DFT results

Compound & Symmetry & System & Theory & Result \\
\hline
alpha-quartz silicon dioxide & P3$_2$21 & $\mathrm{F_{O}}$-$\mathrm{Sn_{Si}}$ associate, charge +1 & r²SCAN & Bader charge of one O atom 5.9 Å from the defect center -1.61 e \\
hydroxylated α-Al$_2$O$_3$(0001) surface with 15.3 bridging OH groups per nm² & - & surface O atom (bonded to H and 2 Al, and to Al of the adsorbate; donating 2 H bonds to O; level with the adsorbate-free surface's top heavy atom; one of 3 alike) beside intact adsorbed AlBr3, coverage 0.73 per nm² & r2SCAN on r2SCAN+rVV10 geometries & ground-state partial charge on O from Bader analysis -1.55 e; O Bader charge (core-hole state, incl. hole charge) -0.98 e; full span of initial-state O 1s XPS shifts within the set of like atoms (highest − lowest) 0.16 eV \\